With B3LYP, we obtain for ordered Na$_{0.5}$Li$_{0.5}$Ag$_4$Cl$_5$ [#2] (remark: doubtful: it includes the strain energy of another functional's geometry) a ΔE$_{mix}$ vs. C2/m NaAg$_4$Cl$_5$ and C2/m LiAg$_4$Cl$_5$ of 0.272 meV atom⁻¹.